Calculated properties

| crystal | symmetry | system | theory | remark | result |
|---|---|---|---|---|---|
| BaTiAs2 | Cmcm | - | PBEsol | - | volume per atom 25 Å³/atom |
| PtNi7 | Cmmm | - | PBEsol+DMFT | - | theoretical band-gap energy 0.0 eV |
| Y4N2STe2 | C2/m | -0.8% uniaxial strain parallel to [001] | HSE06 | - | theoretical band-gap energy 1.6 eV |
| La2Ni4ZnGa3 | P-4m2 | +1.2% uniaxial strain parallel to [110] | r2SCAN | - | average DOS within approximately ±0.2 eV of the Fermi level 0.769 states/eV per atom; tension-positive uniaxial stress -0.074 GPa |
| GeC2As4 | Pn-3m | - | PET-OMat-S (machine-learned potential) | - | lowest optical phonon frequency at Γ (imaginary shown as negative) -198.7 cm-1 |
| Sr3Fe2O4F2 | I4/mmm | - | PET-OMat-S (machine-learned potential) | - | modulus of rigidity (Hill average) 35.09 GPa; polycrystalline Young's modulus (Hill) 92.04 GPa; C11 161.9 GPa; C12 60.67 GPa; C13 40.88 GPa; C33 132.1 GPa |
| Pb3Cd2S5 | C2/m | - | PBEsol | - | theoretical minimum direct band gap 1.110 eV |
| Ti2NbMoSe8 | Cm | - | r2SCAN | doubtful: it includes the strain energy of another functional's geometry | formation enthalpy -1.0 eV/atom |